DFT results

r²SCAN gives CeCdV2O8 (space group I-4m2) a distance to the next valence band of 0.11 eV.
r²SCAN predicts that Ba3WO5Br2 (space group #63) has a distance to the next valence band of 0.07 eV.
r²SCAN gives Cs2RbSrF5 (space group #71) a distance to the next valence band of 0.00 eV.
r2SCAN+rVV10 predicts that RbPbPaS4 (space group Imma) has a distance to the next valence band of 0.57 eV.
r²SCAN gives RaPtTeO6 (space group #149) a distance to the next valence band of 0.07 eV.
r²SCAN gives FrIF2 (space group #166) a distance to the next valence band of 0.00 eV.
r²SCAN gives Ag3PS3 (space group #161) a distance to the next valence band of 1.14 eV.
r²SCAN predicts that K3Lu(PO4)2 (space group P21/m) has a distance to the next valence band of 0.00 eV.
r2SCAN+rVV10 predicts that C3H3IO2 (space group #64) has a distance to the next valence band of 0.00 eV.
r2SCAN+rVV10 predicts that Ba2Ca2P2S (space group #139) has a distance to the next valence band of 0.00 eV.
r²SCAN gives Li2HgS2 (space group #12) a distance to the next valence band of 0.04 eV.
r²SCAN predicts that monoclinic double perovskite Sr2HoSbO6 has a distance to the next valence band of 0.00 eV.
r²SCAN predicts that NaGe (space group #15) has a distance to the next valence band of 0.05 eV.
r²SCAN predicts that RbMgPO4 (space group #33) has a distance to the next valence band of 0.00 eV.
r²SCAN predicts that LaY(PO4)2 (space group #164) has a distance to the next valence band of 0.04 eV.
r²SCAN predicts that NaLi3BaB6O12 (space group R-3) has a distance to the next valence band of 0.02 eV.
r2SCAN+rVV10 predicts that Cs2ThBr4F2 (space group #12) has a distance to the next valence band of 0.15 eV.
r²SCAN gives Na6HgCl8 (space group #225) a distance to the next valence band of 0.00 eV.
r²SCAN predicts that Cs3Ir2H9 (space group #194) has a distance to the next valence band of 0.00 eV.
r2SCAN+rVV10 gives K3NdAc2Se6 (space group #12) a distance to the next valence band of 0.00 eV.
r2SCAN+rVV10 predicts that Cs3Mg2Br7 (space group #139) has a distance to the next valence band of 0.00 eV.
r2SCAN+rVV10 predicts that SrCaSe2 (space group #123) has a distance to the next valence band of 0.00 eV.
r2SCAN+rVV10 predicts that Pb4Te2SeS (space group #10) has a distance to the next valence band of 0.03 eV.
r2SCAN+rVV10 gives Cs2NaLuI6 (space group #225) a distance to the next valence band of 0.00 eV.